{"formula": "Cu2ZnGeS3Te", "sg": "Cm", "xc": "DFT (r2SCAN)", "lattice parameter along the a axis [angstrom]": 7.785, "cell parameter along the b axis [angstrom]": 7.657, "c lattice constant [angstrom]": 6.694}
{"formula": "Sr2Pd5P2", "sg": "P4/mmm", "xc": "DFT (r2SCAN)", "lattice parameter along the a axis [angstrom]": 4.264, "c lattice constant [angstrom]": 8.878}
{"formula": "MgPb3S4", "sg": "R-3m", "xc": "DFT (r2SCAN)", "lattice parameter along the a axis [angstrom]": 4.069, "c lattice constant [angstrom]": 40.72}
{"formula": "chalcopyrite CdSnP2", "sg": "I-42d", "case": "Bi substituting for P, 1 in 16", "xc": "hybrid DFT (HSE06)", "lattice parameter along the a axis [angstrom]": 5.984, "c lattice constant [angstrom]": 11.67, "average bond length at the dopant site (4 nearest neighbors) [angstrom]": 2.817, "volume change per atom [%]": 2.443}
{"formula": "La2AuGe", "sg": "P4/mmm", "case": "point defect In_Au, on 1 of 8 sublattice sites", "xc": "DFT (PBEsol)", "lattice parameter along the a axis [angstrom]": 3.653, "c lattice constant [angstrom]": 7.666, "average bond length at the dopant site (8 nearest neighbors) [angstrom]": 3.333, "volume change per atom [%]": 1.027}
{"formula": "Zn4HfSnO8", "sg": "P2/m", "case": "point defect S_O (next to 2 Sn and 2 Zn), on 1 of 16 sublattice sites", "xc": "DFT (r2SCAN)", "lattice parameter along the a axis [angstrom]": 5.278, "cell parameter along the b axis [angstrom]": 3.281, "c lattice constant [angstrom]": 9.817, "average bond length at the dopant site (4 nearest neighbors) [angstrom]": 2.352, "volume change per atom [%]": 4.464}
{"formula": "Mg5Sc3", "sg": "Cmmm", "case": "point defect Ta_Sc (14-fold site), on 1 of 12 sublattice sites", "xc": "DFT (r2SCAN)", "lattice parameter along the a axis [angstrom]": 7.274, "cell parameter along the b axis [angstrom]": 9.989, "c lattice constant [angstrom]": 4.966, "average bond length at the dopant site (14 nearest neighbors) [angstrom]": 3.228, "volume change per atom [%]": -2.042}
{"formula": "Ag2ClF2", "sg": "Fddd", "case": "point defect Br_Cl, on 1 of 6 sublattice sites", "xc": "DFT (r2SCAN)", "lattice parameter along the a axis [angstrom]": 7.746, "cell parameter along the b axis [angstrom]": 9.065, "c lattice constant [angstrom]": 9.667, "average bond length at the dopant site (2 nearest neighbors) [angstrom]": 2.550, "volume change per atom [%]": 0.884}
{"formula": "V3SiC", "sg": "Pnma", "xc": "DFT (r2SCAN)", "lattice parameter along the a axis [angstrom]": 6.780, "cell parameter along the b axis [angstrom]": 3.014, "c lattice constant [angstrom]": 11.14}
{"formula": "TaS2", "sg": "P42/mnm", "expt.": "TaS2 (trigonal): density = 7.1 g/cm³ (powder, pyknometric)", "xc": "DFT (r2SCAN)", "lattice parameter along the a axis [angstrom]": 6.003, "c lattice constant [angstrom]": 3.355, "mass density [g/cm^3]": 6.732, "⟨dNN⟩ [angstrom]": 2.417, "mean separation ⟨d⟩ between tantalum and its 6 closest neighbors [angstrom]": 2.446}
{"formula": "CaSn2S3", "sg": "I4/mmm", "xc": "hybrid DFT (HSE06)", "lattice parameter along the a axis [angstrom]": 4.089, "c lattice constant [angstrom]": 17.41, "mass density [g/cm^3]": 4.263, "⟨dNN⟩ [angstrom]": 2.848, "minimum interatomic distance [angstrom]": 2.833}
{"formula": "B2 MnPd", "sg": "Pm-3m", "case": "Sb substituting for Mn, 1 in 16", "xc": "DFT (PBEsol)", "lattice parameter along the a axis [angstrom]": 3.068, "average bond length at the dopant site (8 nearest neighbors) [angstrom]": 2.690, "volume change per atom [%]": 1.786}
{"formula": "Ge-III", "expt.": "a = 5.93, c = 6.98 Å (γ-Ge, tetragonal, decompressed from β-Ge)", "xc": "DFT (r2SCAN)", "lattice parameter along the a axis [angstrom]": 5.946, "c lattice constant [angstrom]": 7.105}
{"formula": "Hf3ZrC2Te2", "sg": "P3m1", "xc": "DFT (r2SCAN)", "lattice parameter along the a axis [angstrom]": 3.528, "c lattice constant [angstrom]": 13.12}
{"formula": "Mo2V2S5Te3", "sg": "Cm", "case": "point defect Sb_Te (site 3 of 3), on 1 of 6 sublattice sites", "xc": "r²SCAN+D3(BJ)", "lattice parameter along the a axis [angstrom]": 26.62, "cell parameter along the b axis [angstrom]": 3.242, "c lattice constant [angstrom]": 5.671, "average bond length at the dopant site (3 nearest neighbors) [angstrom]": 2.805, "volume change per atom [%]": -0.590}
{"formula": "Cs2Li4AsSb", "sg": "Pmm2", "case": "point defect Pt_Li (next to 1 As, 3 Li and 2 Sb), on 1 of 16 sublattice sites", "xc": "DFT (r2SCAN)", "lattice parameter along the a axis [angstrom]": 4.600, "cell parameter along the b axis [angstrom]": 7.300, "c lattice constant [angstrom]": 6.980, "average bond length at the dopant site (6 nearest neighbors) [angstrom]": 2.680, "volume change per atom [%]": -0.749}